compound	functional	ΔH_r(T = 298 K) [kJ/mol]
gas-phase reaction cyclo[C(CH(CH3)2)CH2CH2C(CH3)CHCH] → cyclo[C(CH3)CH2CH2C(CHCH3)CHCH] + CH3	CCSD(T)//PBE0-D3(BJ)	284.2